Simulation summary

* monoclinic ordered W0.25Mo0.75O3 (space group Cm): DFT (LDA) energy of formation -2.3 eV per atom
* Hf5N5O2 (space group C2/m): DFT-r2SCAN energy of formation -2.4 eV per atom
* rhombohedral RuCuAl4 (space group R-3m): DFT-PBE (remark: doubtful: it includes the strain energy of another functional's geometry) energy of formation -0.2 eV per atom
* monoclinic ordered CoCuIn1.5Al1.5 (space group Pm): revPBE energy of formation -0.1 eV per atom